amorphous-phase As₂Se₃, reaction Se-Se + HF → Se-F + H-Se of one molecule with one Se-Se bond, single bond picked as typical, 2.33 Å, attacked Se with Se/As neighbour counts 1/1, leaving Se with Se/As counts 1/1, angle 103° to the bond; rev-vdW-DF2 on r2SCAN+rVV10 geometries (remark: barely checked against measurements; a learned potential made the glass; probably about 0.2 eV too low, to judge by coupled cluster on molecules; the highest of 2 saddles); transition-state energy (relative to the free gas and the empty glass) 1.63 eV; activation barrier (from the molecule's lowest state beside the bond) 2.07 eV
amorphous Ga-Zn oxide (Ga:Zn = 1:1), Zn atom (bonded to 4 O at 1.94 to 2.05 Å), defect-free, quenched sample 8; r2SCAN with semicore states (remark: such values missed their lab check; a learned potential made the glass); quadrupole coupling C_Q of ⁶⁷Zn 19.6 MHz